titanium monosilicide (TiSi) (Pnma, orthorhombic), anti-site disordering, long-range order parameter S = 0.90, with 1 fully ordered and 0 fully disordered / PBEsol / density ρ: 4.29 g/cc / volume change relative to the perfect crystal with the same number of lattice sites (uncertainty at least 0.5 percentage points): 1.3 %
α-cristobalite SiO2(101) with 4.9 single silanols per nm², reaction O-SiMe3* + WF6 → O-WF5* + SiMe3F (inhibitor's displacement; following O-H* + SiMe3(NMe2) → O-SiMe3* + HNMe2; the grafted Si is bonded to one O of the surface), 1.63 nm² cell / r²SCAN+rVV10 (remark: not checked against measurements) / adsorption energy before reaction (negative if bound): -0.43 eV / reaction energy from separated reactants to separated products: -0.25 eV / energy of reaction from isolated reactants to adsorbed products, before any product desorbs: -0.79 eV / desorption energy E_des (gaseous product): 0.54 eV
a-In–Ga–Zn–O with cation ratio In:Ga:Zn = 5:1:6, Zn atom (bonded to 4 O; 2.84 Å from the defect) at interstitial H (charge -1; as a hydroxyl; nearest metals In at 2.6 Å, In at 2.7 Å, In at 2.7 Å, Zn at 2.8 Å and Ga at 2.9 Å) / HSE06 on r²SCAN geometries (remark: such values missed their lab check; a learned potential made the glass; metals trap two of the electrons, and in HSE06 such forms are almost never as stable as charge +1; includes a lasting rearrangement of the glass; the sign means little, as η is near 1) / ⁶⁷Zn NQCC (C_Q): -18.1 MHz
clean Si(001)-2x1, reaction SiH2Cl2(g) → SiHCl2* + H* (dissociative adsorption; SiHCl2 goes to the Sn atom and H to the Si atom) at the two atoms of one dimer (bare Si and bare Sn), 2.36 nm² supercell / HSE06-D3(BJ)//r²SCAN+rVV10 (remark: not checked against measurements) / adsorption energy before reaction (negative if bound): -0.69 eV / reaction energy at the most stable site found, from separated reactants to product: -1.92 eV
thermal ALD of Rh on Rh(211) from [RhCl(CO)2]2, then O3, then H2, doses: 10 Pa for 2 s then 100 Pa for 10 s then 100 Pa for 10 s, with 5 s purges / a mean-field microkinetic model on RPBE//rev-vdW-DF2 (worse than guessing on published processes) (remark: this model missed its lab check; every site acts as a step edge in the model; the model has no sink for the precursor's carbon, so any that stays limits growth; no sign that the precursor is stable) / ALD window upper limit (scan range 50–400 °C): 150 °C
AlMe2Cl adsorbed on Ge(100)-(2×1), with one H on each dimer atom, coverage 0.78 per nm², intact / r²SCAN+rVV10 (remark: not checked against measurements) / E_ads (vs. ½ [AlMe2Cl]2): 0.04 eV
sodium chloride (NaCl) (Fm-3m, cubic), (110) surface, slab thickness 15.8 Å, 1×1 surface unit cell, geometry optimized, interplanar distance at the cut 1.98 Å, mixed Na/Cl termination on both faces, Cl at depth 1.99 Å from the uppermost atom / r2SCAN / out-of-plane displacement Δz from the bulk site (positive outward): -0.02 Å / magnitude of the lateral shift from the unrelaxed bulk position: 0.00 Å / partial charge from Bader analysis: -0.88 e / minimum Cl-Na distance: 2.69 Å
reaction CH3CH2C* → CH3CHC* + H* on Si-terminated ZrSi2(021) (axes c < a < b) / r²SCAN+rVV10//rev-vdW-DF2 (remark: not checked against measurements) / ΔE_rxn (species adsorbed separately): 0.17 eV
MoO2Br2 + Al(C2H5)3 → MoO2(C2H5)Br + Al(C2H5)2Br (gas-phase ligand exchange) / PBE0-D3(BJ)//ωB97X-D3(BJ) (remark: not checked against measurements) / activation enthalpy at 298 K relative to the separated reactants on the singlet surface: -45.8 kJ/mol
aqueous hydrolysis of the Si–O bond in the Sn silicate model cluster Si(OH)3-OSn(OH)3 with the assistance of H3PO4, plus 3 explicit H2O, etchant conc. 1 M, proceeding associatively / LC-ωPBE-D3(BJ)/SMD//B3LYP-D4 (remark: this method missed its lab check; the change with temperature is unreliable; the metal has fewer neighbors than in many solids, so may react far more easily than its film; the metal may hold too few waters; forms with a further bridge, which can be much lower, were left out) / log10 of the pseudo-first-order Eyring rate constant per bond in s⁻¹ at 80 °C and 1 mol/L etchant: 3.2 / log10 of the pseudo-first-order Eyring rate constant per bond in s⁻¹ at 160 °C and 1 mol/L etchant: 4.9
CaIrSi3 (I4mm, tetragonal), r2SCAN-relaxed structure / r²SCAN + spin-orbit coupling + Boltzmann transport with a constant mean free path (remark: not checked against measurements) / transverse orbital magnetoresistance ratio averaged over three axes for field times mean free path of 100 T nm: 1.2 % / transverse orbital magnetoresistance ratio averaged over three axes for field times mean free path of 1000 T nm: 33 % / orbital magnetoresistance with field parallel to current (average of three axes, B times mean free path = 100 T nm): 0.48 % / orbital magnetoresistance with field parallel to current (average of three axes, B times mean free path = 1000 T nm): 13 %
H-substituted SnO2 (P42/mnm, O-site dopant fraction x = 3.12%, N_H = 1.7×10²¹ cm⁻³), non-SOC calculation, ordered array of neutral impurities, host at its undoped r2SCAN lattice constants / LAK on r²SCAN geometries (remark: not checked against measurements) / free electrons per dopant: 1
gaseous In(CH2tBu)Cl, name: chloro(neopentyl)indium / ωB97M-V//ωB97X-D3(BJ) (remark: not checked against measurements) / adiabatic electron affinity EA_ad: 2.12 eV
elementary step H2* + Cl* → HCl* + H* on RhAl(110) with mixed Al/Rh termination / rev-vdW-DF2 (remark: not checked against measurements) / ΔE_rxn (species adsorbed separately): 1.04 eV
Zn single atom + 2 V_S2 (adjacent columns) in free-standing 1H-WS2 monolayer, transition state for permeation through the layer / r²SCAN+rVV10 / distance of the atom from the monolayer mid-plane: 0.00 Å / atoms-in-molecules (AIM) charge on Zn: 0.21 e / Hirshfeld-partitioned spin magnetization on Zn: 0.00 μB / net spin moment: 0 μB / minimum Zn–W distance: 2.33 Å / distortion energy of the sheet: 1.96 eV
carbon (C) (Fd-3m, cubic), 1/6[11-2](111) slip, glide set, p-type, free carriers 10×10²⁰ /cm³ / PBEsol on r²SCAN geometries (remark: not checked against measurements) / unstable stacking energy, atoms relaxed only perpendicular to the fault plane: 5084 mJ/m² / γ-surface energy at the full slip vector, atoms relaxed only perpendicular to the slip plane: 242 mJ/m²
Nb-substituted orthorhombic Pca2_1 Hf0.5Zr0.5O2 (Nb on 12.5% of cation sites) compensated by vacancies on 3.12% of cation sites, fully relaxed, one Zr14Hf13Nb4O64 SQS, uniform shift-across (SA) switching path through Pbcm, O passing through the cation planes / r²SCAN+rVV10 / volume per cation at the transition state: 32.50 Å3 / calculated energy band gap (at the transition state): 3.45 eV
ClF3 adsorption complex on clean Ru(0001), coverage 0.99 per nm², reacted: split into Cl (on Ru) and 3 × F (on Ru), 3 Cl-F bonds opened / r²SCAN+rVV10 / shortest bond from adsorbate Cl to surface Ru: 2.45 Å / shortest bond from adsorbate F to surface Ru: 2.22 Å
interstitially incorporated O2 molecule in amorphous-phase InGaZnO4, site: beside a void, species at charge 0: triplet O2, metal bonds: In at 2.63 Å for one O and none for the other, Fermi level: CBM, reference: O2 gas / DD-PBE0 (remark: a learned potential made the glass; not checked against measurements, and a related check on crystals missed; without dispersion; one site in one model) / E_form, charge state 0: 0.55 eV / E_form, charge state -1: -0.04 eV / E_form, charge state -2: -0.91 eV
orthorhombic Pca2_1 HfO2 doped with Si on 3.12% of the cation sites, with uncompensated vacancies on 3.12% of the O sites, zero external stress, one Hf31SiO62 SQS supercell, one domain, index 1 for the long axis and 3 for the polar axis, pointing along P relative to fluorite / PBEsol (remark: not checked against measurements) / elastic stiffness C11: 368 GPa / elastic stiffness C22: 382 GPa / elastic stiffness C33: 361 GPa / elastic stiffness C23: 130 GPa / elastic stiffness C13: 114 GPa / elastic stiffness C12: 148 GPa
α-aluminum oxide (R-3c, rhombohedral), Ti_i / r2SCAN (remark: the spin is unsure; a lower state may be missing; the guest may have taken a host atom's site) / no. of unpaired electrons for defect charge +4: 0.0 / no. of unpaired electrons for defect charge +3: 1 / μ_Ti in the PAW sphere at defect charge state q = +3: 0.89 μB
gaseous TiCl2(OAc), name: (acetato)dichlorotitanium / ωB97M-V//ωB97X-D3(BJ) (remark: not checked against measurements) / adiabatic IE: 8.12 eV
hydroxylated monoclinic HfO2(-111) with terminal and bridging OH densities of 2.3 and 2.3 nm⁻² respectively, band of the Zn-O stretch of O bonded to two Hf and Zn (mixed with the motion of the slab's own bonds; 2 modes per cell) at the reacting site after the step O-H* + ZnEt2 → O-ZnEt* + C2H6, 1.3 nm² surface cell / r²SCAN+rVV10 (remark: not checked against measurements; the product may have lower forms; less sure, as it couples to atoms that were held) / out-of-plane IR intensity per cell: 52 km/mol
silicon carbide (SiC) (P63mc, hexagonal), single Shockley fault with Zhdanov notation (3,1) on (0001), 4H, Zhdanov sequence towards the Si face, 3% out-of-plane compression, work done against this fixed stress included / PBEsol on r²SCAN geometries (remark: not checked against measurements) / planar fault energy: 21.0 mJ/m²